DFT results

Task: estimate the HLE17 result for rhombohedral barium iridium oxide Ba4IrO6 [R-3c, rhombohedral].
Answer: net magnetic moment μ 0.1 μ_B/atom

Task: estimate the PBEsol+DMFT result for Mn2Fe2Pd3 [Imm2] (+6.75% shear strain between [100] and [010]).
Answer: maximum dynamically screened moment of a d shell in the paramagnetic state 2.836 μ_B and largest equal-time local magnetic moment of any d shell 3.224 μ_B